First-principles data

Crystal, Symmetry, Method, Bulk modulus [GPa]
trigonal Co₂IrTi₃, P3̄m1, r2SCAN, 188
orthorhombic In₆Sc₅Ti, Immm, MACE-MPA-0 (machine-learned potential), 65
La2Au4CuGa3, P-4m2, HISS, 101
tetragonal Ni₃Pt₅, P4/mmm, PBEsol, 258
hexagonal B₄RuW, P6̄m2, PET-MAD-S 1.6 (machine-learned potential), 267
monoclinic Fe₅Ni₇, C2/m, r2SCAN, 195
cubic Ba₄O₃S, P4̄3m, PBEsol, 47
tetragonal Cr₃Pd₂, I4/mmm, PBEsol, 235
orthorhombic Co₈Fe₂MnNi, Cmm2, MEAM (force field), 198
LaTlI, P-3m1, LDA, 27
monoclinic ordered PbCdS₁.₅Te₀.₅, Cm, PBEsol, 54
orthorhombic BiIn₂S₂Se₂, Imma, SevenNet-0 (machine-learned potential), 48
Sr2ZnGeN, P21/m, PET-OMat-S (machine-learned potential), 45
tetragonal CoCuNi, P4mm, r2SCAN, 192
monoclinic AgAu₃Sr₂, Cm, MACE-MPA-0 (machine-learned potential), 43
monoclinic ordered Hg₀.₄Zn₀.₆Se₀.₁S₀.₁Te₀.₈, Cm, PET-MAD-S 1.6 (machine-learned potential), 46
PbGa2O4, Fd-3m, MACE-MPA-0+D3(BJ) (machine-learned potential), 117
orthorhombic Ba₆Hg₂In₃Zn, Immm, PBEsol, 27
trigonal Al₂MoTi₃, P3̄m1, MACE-MPA-0 (machine-learned potential), 145
trigonal ordered Hg₀.₂₅Zn₀.₇₅S₀.₇₅Te₀.₂₅, P3m1, Stillinger-Weber (force field), 96
cubic C₂SnTi₆Tl, Fm3̄m, PBEsol, 161
A15 Nb3Ge, Pm-3n, PET-OMat-S (machine-learned potential), 161
BeSiP2, I-42d, HSE06, 101
Cd2HgZn3Te6, P31m, LDA, 51